Calculated properties

Al2GaAs3 (P3m1), +2% biaxial strain parallel to (10-10), zero out-of-plane strain | GFN1-xTB (tight binding) | energy relative to the unstrained cell: 7.798 meV/atom | mean in-plane stress, positive in tension: 2.616 GPa
In2Sb2S3Se3 (R3m), biaxial ε∥ = -2%, (0001) plane | rVV10 | energy relative to the unstrained cell: 6.527 meV/atom | mean in-plane stress, positive in tension: -2.068 GPa
BaSrSn2N4 (I-4), -1% uniaxial strain along [110] | DFT-PBEsol | energy relative to the unstrained cell: 0.156 meV/atom | uniaxial stress, positive in tension: -0.286 GPa
Eu2O2Se (P-3m1), uniaxial [11-20] strain of -2% | SevenNet-l3i5 (machine-learned potential) | energy relative to the unstrained cell: 1.748 meV/atom | uniaxial stress, positive in tension: -1.426 GPa
Pb5Sn3Rh4 (P-43m), uniaxial [110] strain of +1.2% | DFT-PBEsol | energy relative to the unstrained cell: 0.282 meV/atom | uniaxial stress, positive in tension: 0.472 GPa
TlCs3F4 (R3m), biaxial ε∥ = -2%, (0001) plane | TM | energy relative to the unstrained cell: 2.559 meV/atom | mean in-plane stress, positive in tension: -0.659 GPa
CdMgSSe (R3m), -1.5% biaxial strain in the (0001) plane | DFT (r2SCAN) | energy relative to the unstrained cell: 3.475 meV/atom | mean in-plane stress, positive in tension: -1.460 GPa
HfZr2SiC4 (P3m1), +1.5% biaxial strain in the (11-20) plane, other dimensions held | SevenNet-l3i5+D3(BJ) (machine-learned potential) | energy relative to the unstrained cell: 6.973 meV/atom | mean in-plane stress, positive in tension: 4.954 GPa
CdI2-type silicon disulfide, uniaxial ε_[11-20] = +2.25%, ε⊥ = 0 | rev-vdW-DF2 | energy relative to the unstrained cell: 5.340 meV/atom | uniaxial stress, positive in tension: 4.027 GPa
α-lithium oxide, biaxial ε∥ = -1.5%, (110) plane | PET-OMat-S (machine-learned potential) | energy relative to the unstrained cell: 2.324 meV/atom | mean in-plane stress, positive in tension: -3.090 GPa
CaF2 (Fm-3m), +3% biaxial strain in the (110) plane, other dimensions held | DFT (r2SCAN) | energy relative to the unstrained cell: 14.34 meV/atom | mean in-plane stress, positive in tension: 5.306 GPa
chalcopyrite TlAgSe2, biaxial ε∥ = -2.25%, (100) plane | hybrid DFT (HSE06) | energy relative to the unstrained cell: 3.716 meV/atom | mean in-plane stress, positive in tension: -0.917 GPa
Zn7HgS6Te2 (P3m1), biaxial ε∥ = +1%, (0001) plane | Stillinger-Weber (force field) | energy relative to the unstrained cell: 2.692 meV/atom | mean in-plane stress, positive in tension: 1.853 GPa
bromine monochloride (Cmcm), +1% biaxial strain parallel to (100), zero out-of-plane strain | PBEsol+D4 (remark: doubtful: it relaxed to a cell whose proportions differ from the given one's by over 8%) | energy relative to the unstrained cell: 0.593 meV/atom | mean in-plane stress, positive in tension: 0.340 GPa
WKCsO2F4 (Cm), biaxial ε∥ = +3%, (001) plane | DFT (r2SCAN) | energy relative to the unstrained cell: 3.885 meV/atom | mean in-plane stress, positive in tension: 1.095 GPa
BeHF (I212121), -3% biaxial strain in the (100) plane, other dimensions held | DFT-PBEsol | energy relative to the unstrained cell: 3.784 meV/atom | mean in-plane stress, positive in tension: -2.001 GPa
chalcopyrite silver aluminium sulfide, uniaxial [001] strain of +2% | DFT (r2SCAN) | energy relative to the unstrained cell: 0.919 meV/atom | uniaxial stress, positive in tension: 0.714 GPa
calcium magnesium oxide (Pmmn), biaxial ε∥ = +1.6%, (001) plane | r2SCAN+D3(BJ)-ATM | energy relative to the unstrained cell: 5.318 meV/atom | mean in-plane stress, positive in tension: 4.541 GPa
rock-salt calcium telluride (Fm-3m), biaxial ε∥ = +3%, (110) plane | DFT (r2SCAN) | energy relative to the unstrained cell: 13.84 meV/atom | mean in-plane stress, positive in tension: 2.215 GPa
InAuNiSn (P3m1), -0.75% biaxial strain in the (11-20) plane | hybrid DFT (HSE06) (remark: doubtful) | energy relative to the unstrained cell: 1.105 meV/atom
M-type LuTaO4 (C2/c), -1% uniaxial strain along [001] | optPBE-vdW | energy relative to the unstrained cell: 1.093 meV/atom | uniaxial stress, positive in tension: -2.680 GPa
TeSe3O (P1), biaxial ε∥ = -2%, (010) plane | r2SCAN+D3(BJ)-ATM | energy relative to the unstrained cell: 1.524 meV/atom | mean in-plane stress, positive in tension: -0.497 GPa
LaBN2 (R-3m), biaxial ε∥ = -1.5%, (10-10) plane | DFT-PBEsol | energy relative to the unstrained cell: 4.562 meV/atom | mean in-plane stress, positive in tension: -2.948 GPa
Ga4InP5 (R3m), uniaxial [0001] strain of -1% | DFT (r2SCAN) | energy relative to the unstrained cell: 1.069 meV/atom | uniaxial stress, positive in tension: -1.607 GPa
In4ZnCdO8 (R3m), biaxial ε∥ = +1.6%, (0001) plane | MACE-MPA-0 (machine-learned potential) | energy relative to the unstrained cell: 5.022 meV/atom | mean in-plane stress, positive in tension: 3.564 GPa
PtCuF6 (R-3), uniaxial [0001] strain of +2% | SevenNet-0 (machine-learned potential) | energy relative to the unstrained cell: 0.584 meV/atom | uniaxial stress, positive in tension: 0.740 GPa
Sc3LaS4 (Pm-3m), biaxial ε∥ = +0.75%, (001) plane | MACE-MPA-0 (machine-learned potential) | energy relative to the unstrained cell: 1.483 meV/atom | mean in-plane stress, positive in tension: 1.533 GPa
half-Heusler FeTaSb, biaxial ε∥ = +2.4%, (111) plane | r2SCAN+rVV10 | energy relative to the unstrained cell: 18.80 meV/atom | mean in-plane stress, positive in tension: 7.120 GPa
CsI2 (C2/m), biaxial ε∥ = -1%, (100) plane | DFT-PBEsol | energy relative to the unstrained cell: 0.464 meV/atom | mean in-plane stress, positive in tension: -0.149 GPa
lonsdaleite silicon, +2% biaxial strain parallel to (11-20), zero out-of-plane strain | PET-OMAD-S (machine-learned potential) | energy relative to the unstrained cell: 10.30 meV/atom | mean in-plane stress, positive in tension: 3.992 GPa
ScSnTe (P4/nmm), +1% biaxial strain in the (001) plane | SevenNet-0 (machine-learned potential) | energy relative to the unstrained cell: 1.663 meV/atom | mean in-plane stress, positive in tension: 1.027 GPa
kesterite Cu2ZnSnSe4 (I-4), +0.5% biaxial strain in the (100) plane | DFT-PBEsol | energy relative to the unstrained cell: 0.242 meV/atom | mean in-plane stress, positive in tension: 0.342 GPa